First-principles data

[r2SCAN+rVV10] AlGaSc (100) surface (space group Pnma), 9.9 Å slab (remark: doubtful: it includes the strain energy of another functional's geometry): specific surface energy = 1.81 J/m2
[OFR2] Ag8In2Mg (100) surface (space group C2/m), 21.5 Å slab (remark: doubtful: it includes the strain energy of another functional's geometry): specific surface energy = 0.90 J/m2
[HSE06] AsCoNb4 (101) surface (space group P4/mcc), 3.9 Å slab (remark: doubtful: it includes the strain energy of another functional's geometry): specific surface energy = 2.13 J/m2
[MACE-MPA-0 (machine-learned potential)] GaMgSc (10-10) surface (space group P6_3/mmc), 16.4 Å slab: specific surface energy = 1.38 J/m2
[PBEsol] Au2GaSb (110) surface (space group I-42d), 11.2 Å slab (remark: doubtful: the cells may differ in a second way, such as a distortion that only some of them made, so their differences needn't come from the stated change): specific surface energy = 0.49 J/m2
[HSE06] BaCo2Si2 (space group I4/mmm), (100) surface, 7.8 Å film (remark: doubtful: it includes the strain energy of another functional's geometry): specific surface energy = 1.47 J/m2
[r²SCAN] MnRh2Sc (110) surface (space group Fm-3m), 8.7 Å slab: specific surface energy = 1.88 J/m2
[vdW-DF2] FeSn2Y6 (10-10) surface (space group P-62m), 13.9 Å slab (remark: doubtful: it includes the strain energy of another functional's geometry): specific surface energy = 0.98 J/m2
[HISS] Ag2V3 (110) surface (space group I4/mmm), 8.5 Å slab (remark: doubtful: it includes the strain energy of another functional's geometry): specific surface energy = 1.70 J/m2
[r²SCAN] MgCdZnSe3 (space group P3m1), (11-20) surface, 4.2 Å film: specific surface energy = 0.35 J/m2
[PET-OMat-S (machine-learned potential)] AgNi2Sn4 (10-11) surface (space group R-3m), 10.9 Å slab: specific surface energy = 0.68 J/m2
[rev-vdW-DF2] AsCuIn2S2 (100) surface (space group I-4m2), 8.1 Å slab (remark: doubtful: it includes the strain energy of another functional's geometry): specific surface energy = 0.54 J/m2
[PBEsol] matlockite-type BaFI (100) surface, 11.5 Å slab: specific surface energy = 0.37 J/m2
[HSE06] AlSr6Zn5 (010) surface (space group Cmmm), 16.2 Å slab (remark: doubtful: it includes the strain energy of another functional's geometry): specific surface energy = 0.52 J/m2
[MACE-MPA-0 (machine-learned potential)] Co3Ti4W (110) surface (space group P4/mmm), 10.7 Å slab: specific surface energy = 2.07 J/m2
[r²SCAN] CN3Nb2Ti2 (010) surface (space group C2/m), 4.6 Å slab: specific surface energy = 3.03 J/m2
[r2SCAN+D3(BJ)-ATM] TiAu2 (space group I4/mmm), (101) surface, 6.3 Å film: specific surface energy = 2.10 J/m2
[PBEsol] Ti5Se4 (space group I4/m), (001) surface, 6.9 Å film: specific surface energy = 1.52 J/m2
[r²SCAN] AuGeZr4 (101) surface (space group P4/mcc), 6.3 Å slab: specific surface energy = 1.74 J/m2
[PET-OMat-S (machine-learned potential)] CoCu4 (space group R-3m), (10-11) surface, 8.6 Å film: specific surface energy = 1.77 J/m2
[r²SCAN] ordered AlP0.25As0.25Sb0.5 (010) surface (space group Cm), 4.1 Å slab: specific surface energy = 0.59 J/m2
[PET-OMat-S (machine-learned potential)] Zn5S2Te3 (space group I-4m2), (100) surface, 6.2 Å film (remark: doubtful: the cells may differ in a second way, such as a distortion that only some of them made, so their differences needn't come from the stated change): specific surface energy = 0.28 J/m2
[SevenNet-0 (machine-learned potential)] RuTa11 (001) surface (space group Immm), 20.6 Å slab: specific surface energy = 2.46 J/m2
[HSEsol] Ag7Au2Ga2 (010) surface (space group C2/m), 4.0 Å slab (remark: doubtful: it includes the strain energy of another functional's geometry): specific surface energy = 1.16 J/m2
[PBEsol] MoNiRu (010) surface (space group P2_1/m), 4.2 Å slab: specific surface energy = 2.67 J/m2
[r²SCAN] AsCaCu (10-10) surface (space group P-62m), 5.8 Å slab: specific surface energy = 1.10 J/m2
[r²SCAN] D022 Ni3Ta (100) surface, 7.2 Å slab: specific surface energy = 3.02 J/m2
[PET-OMAD-S (machine-learned potential)] Ag2Se3Si (100) surface (space group Cmc2_1), 12.0 Å slab: specific surface energy = 0.11 J/m2
[MACE-MPA-0 (machine-learned potential)] Li2O (space group Fm-3m), (110) surface, 4.9 Å film: specific surface energy = 0.91 J/m2
[r²SCAN] SnSi6C (space group Cm), (010) surface, 7.3 Å film: specific surface energy = 1.10 J/m2
[r2SCAN+D4] Br2K2ORb2 (100) surface (space group I4/mmm), 10.3 Å slab: specific surface energy = 0.25 J/m2
[PBEsol] Ca2N3Nb (001) surface (space group C2/c), 5.3 Å slab: specific surface energy = 1.33 J/m2